Computed values

HSE06 run on 4H-silicon carbide in P6₃mc, hexagonal, pair made of Be on the Si site and N on the C site (Be_{Si}–N_{C}), 4H polytype, charge 0, spin 1/2, on the hexagonal site of C and the hexagonal site of Si, about Cs symmetry, nucleus: C with 4 Si at 1.89 to 1.91 Å, 2.98 Å from the atom with the most spin, mean of 2 alike finished: isotropic ¹³C hyperfine coupling constant = 11.2 MHz, anisotropic ¹³C HFC A_aniso (A∥ = A_iso + 2A_aniso) = 6.30 MHz, Voronoi spin population of the atom = 0.056 electrons, site-projected net spin of s character (PAW sphere) = 0.003 electrons, local p-channel spin population (PAW-sphere projection) = 0.034 electrons
HSE06 run on cubic C (carbon) in Fd3̄m, cubic, substitutional Se (Se_{C}), charge -1, spin 1/2, about Cs symmetry, nucleus: C with 4 C at 1.53 to 1.57 Å, 3.07 Å from the atom with the most spin, mean of 2 alike (remark: this charge is never the stable one; probably depends on the cell's size) finished: isotropic ¹³C hyperfine coupling constant = 32.0 MHz, anisotropic ¹³C HFC A_aniso (A∥ = A_iso + 2A_aniso) = 0.83 MHz, Voronoi spin population of the atom = 0.010 electrons, site-projected net spin of s character (PAW sphere) = 0.004 electrons, local p-channel spin population (PAW-sphere projection) = 0.003 electrons